When an N atom (in C2H9N2Si; bonded to 2 H and N; accepting an H bond from O, donating an H bond to O) of the adsorbed product of the step O-SiMe2(NMe2)* + N2H4 → O-SiMe2(NHNH2)* + HNMe2 (earlier: SiMe2(NMe2)2 binds at O-H and loses NMe2 as HNMe2) on α-cristobalite SiO2(101) with 4.9 Q³ silanols/nm² (θ = 0.61 nm⁻²) is calculated with HSE06 ΔSCF on r²SCAN+rVV10 geometries (remark: not checked against measurements; the product may have lower forms), the core-level N 1s binding-energy shift (relative to N bonded to 2 H and N in gaseous N2H4) is 0.02 eV.
When C on Si's site next to interstitial H in beta-Si3N4 in P63/m (charge +1, atom: N with 1 H at 1.01 Å and 2 Si at 1.70 Å, 1.0 Å from the defect) is calculated with HSE06 ΔSCF on r²SCAN geometries (remark: such values missed their lab check), the core-level N 1s binding-energy shift (relative to the same site in the perfect crystal) is 0.34 eV and the core-level N 1s binding-energy shift (relative to the mean over N's sites in the perfect crystal) is 0.04 eV.